thermal TiBr4–SiH4 ALD cycle for TiSi2 on the Si/Ti-terminated (131) face of C54-TiSi2 (a < b < c), doses: 10 Pa for 2 s then 100 Pa for 10 s, with 5 s purges by a mean-field microkinetic model on optB88-vdW//rev-vdW-DF2 (worse than guessing on published processes) (remark: this model missed its lab check; some by-products' volatility is assumed; saturation is unsure, as dense layers rebuild the surface; no growth of TiSi2; that may be false, as this functional puts deposition too far uphill) -> net number of Si atoms deposited per unit area per cycle at 100 °C 0.00 atoms/nm², net number of Ti atoms deposited per unit area per cycle at 100 °C 0.00 atoms/nm², net number of Si atoms deposited per unit area per cycle at 200 °C 0.00 atoms/nm², net number of Ti atoms deposited per unit area per cycle at 200 °C 0.00 atoms/nm², net number of Si atoms deposited per unit area per cycle at 300 °C 0.00 atoms/nm², net number of Ti atoms deposited per unit area per cycle at 300 °C 0.00 atoms/nm²
vapor-phase ligand metathesis of ReCl5 with BH3 giving ReHCl4 and BH2Cl by transition-state theory with Eckart tunneling on CCSD(T)//ωB97X-D3(BJ) (ωB97X-V for some structures) (remark: not checked against measurements; overstated, as the saddle lies below the reactants; strong spin-orbit coupling is left out; its basis overbinds saddles with such heavy atoms, so the barrier is probably too low) -> log10 k at 100 °C (high-pressure limit, k in cm³ molecule⁻¹ s⁻¹) -11.8, log10 k at 200 °C (high-pressure limit, k in cm³ molecule⁻¹ s⁻¹) -11.8, log10 k at 300 °C (high-pressure limit, k in cm³ molecule⁻¹ s⁻¹) -11.8, log10 k at 400 °C (high-pressure limit, k in cm³ molecule⁻¹ s⁻¹) -11.8
aqueous reaction with reactants H2O and Si(OH)3(CH2F) and products CH3F and Si(OH)4, in pure water, 1 M undissociated molecules, continuum solvation only by ωB97M-V/SMD//B3LYP-D4 (remark: checked against only a few measurements) -> ΔG of reaction (25 °C) -121.9 kJ mol⁻¹, reaction electronic energy -113.1 kJ mol⁻¹
amorphous In-Ga-O with In:Ga = 1:2, Ga atom (bonded to 4 O at 1.77 to 1.94 Å), quenched structure 4, no defects by DFT-r2SCAN (remark: such values missed their lab check; a learned potential made the glass) -> C_Q(⁷¹Ga) 22.5 MHz, EFG asymmetry parameter η 0.89
antipolar Pbca phase of ZrO2 with Sc substituted on 12.5% of the cation sites and 3.12% of the O sites vacant for charge compensation, Zr28Sc4O62 SQS supercell, one configuration, matched to the polar phase's (001) plane at -2% biaxial strain, own lowest-energy orientation by r2SCAN+rVV10 (remark: not checked against measurements) -> shortest lattice parameter of the pseudocubic cell 4.963 Å, middle pseudocubic lattice parameter 5.127 Å, pseudocubic long-axis length 5.247 Å
HfO2:(Sr,W) in the polar Pca2₁ phase, on 3.12% and 3.12% of cation sites respectively, 0 GPa, Hf30SrWO64 quasirandom supercell, single configuration by DFT-PBEsol -> orientationally averaged static dielectric constant, clamped cell 23.5, static k value along the long a-axis at fixed strain 21.0, static relative permittivity ε_r along the b axis at constant strain 26.0, ε_cc(0) at fixed strain, c being the polar axis 23.7
the gas-phase protolysis Co(acac)2 + CH3OH → Co(CH3O)(acac) + Hacac, Hacac: acetylacetone (enol), acac: acetylacetonate by collision-limit rate theory on PW6B95-D3(BJ)//ωB97X-D3(BJ) (remark: the same calculation in ωB97M-V missed its lab check on rates; no saddle was found, and the real rate may be far lower) -> log10 rate constant (upper bound, cm3 molecule-1 s-1, 100 °C, high-P limit) -24.1, log10 rate constant (upper bound, cm3 molecule-1 s-1, 200 °C, high-P limit) -20.5, log10 rate constant (upper bound, cm3 molecule-1 s-1, 300 °C, high-P limit) -18.2, log10 rate constant (upper bound, cm3 molecule-1 s-1, 400 °C, high-P limit) -16.5
InAl3P4 (P-43m), K on In's site, an ordered alloy by DD-RSH-CAM -> (-/2-) level relative to the valence band maximum 1.52 eV, (-/2-) level's depth below the conduction band minimum 1.03 eV
ZnInGaO4 (R3m), Al in an interstitial position, ordered structure, +3 charge state by DFT-PBEsol (remark: its small supercell probably lowers the symmetry) -> distance between Al and its 4th closest O neighbour 1.93 Å, bond-stretching force constant k between Al and its 4th closest O atom 3.1 eV/Å², distance between Al and its 5th closest O neighbour 2.09 Å, bond-stretching force constant k between Al and its 5th closest O atom -0.6 eV/Å², nearest-neighbor Al–Zn distance 2.53 Å, bond-stretching force constant k between Al and its nearest Zn neighbor 5.2 eV/Å²
amorphous SiO2 with a surface OH density of 4.1 nm⁻², those unreacted O-H bonds that were held in place (2 per cell) around the step O-H* + SiMe3(NMe2) → O-SiMe2(NMe2)* + CH4, 1.5 nm² surface cell by finite-field PBEsol (remark: not checked against measurements; one small patch, and a learned potential made the glass; each bond is taken as a local mode) -> total infrared stretching intensity before the reaction step, polarised perpendicular to the surface 22 km/mol
α-quartz GeO2 (P3121), Ge monovacancy, total magnetic moment 1 μB for q = -3 and 0 μB for q = -4 by DFT-r2SCAN (remark: one charge is never the lowest (negative U); an unsure charge correction; this method missed its lab check) -> (3-/4-) level relative to the valence band maximum 3.23 eV, (3-/4-) level's depth below the conduction band minimum 0.99 eV
Br-covered Cu(111) at a coverage of 18.2 Br atoms/nm², starting from the clean surface, 0.66 nm² supercell by RPBE//r2SCAN+rVV10 (remark: a lower structure may exist; a rebuilt layer, which a real surface needn't reach; r2SCAN+rVV10 missed its lab check on level shifts) -> surface work function 5.47 eV, change in work function from the unmodified surface 0.80 eV
5-atom palladium cluster supported on monolayer HfS2 in the 1T phase, most stable configuration found, no reaction with the surface by DFT-PBEsol (remark: the same calculation in r2SCAN+rVV10 missed its lab check) -> energy gain per atom on clustering of isolated adatoms (positive if clustering is favourable) -0.32 eV, E_(N−1) + E_1 − E_N (adsorbed clusters and isolated adatom) -0.18 eV, formation energy per atom relative to the bulk metal 0.72 eV, cluster binding energy per atom with respect to atoms in vacuum (> 0 if bound) 3.72 eV
cubic Y2O3, F–Ge complex (F_O–Ge_Y), charge +2, on the Y site with 6 O at 2.25 to 2.33 Å, atom: F with 3 Y at 2.26 to 2.32 Å, 4 O at 2.77 to 2.91 Å and 1 Ge at 2.89 Å, part of the defect by PBEsol ΔSCF on r2SCAN geometries (remark: such values missed their lab check, which had only other elements) -> F 1s core-level binding energy shift relative to substitutional F on the O site in charge state +1 -0.19 eV
perovskite polymorph of NaTaO3, (111) film at 0% biaxial strain, space group Pnma, pseudocubic axes a ≤ b ≤ c by DFT-PBEsol (remark: the same calculation in PBEsol on the r2SCAN+rVV10 structure missed its lab check; functionals give different space groups) -> high-frequency dielectric constant along a 5.28, ε_∞ (E ∥ b) 5.28, ε_∞ along c 5.27
I-covered Nb(110) at a coverage of 9.8 I atoms/nm², starting from the clean surface, removal of one surface atom as NbI3(g), 0.92 nm² supercell by RPBE//r2SCAN+rVV10 (remark: not checked against measurements; a rebuilt layer, which a real surface needn't reach; an upper bound) -> E_removal (easiest site found, any ligands from the surface) 0.72 eV